1. MgY2CoO6 (space group R-3), (11-20) surface, 8.1 Å film: r2SCAN+rVV10 (remark: doubtful: it includes the strain energy of another functional's geometry) surface energy γ 1.4 J/m2